First-principles data

Crystal; Symmetry; Method; ΔH_mix relative to In₂Al₂BP₅ (Cm) and In₂Al₂BAs₅ (Cm) [meV per atom]
Al₂In₂BAs₄P; No. 8; DFT-PBEsol; 22.52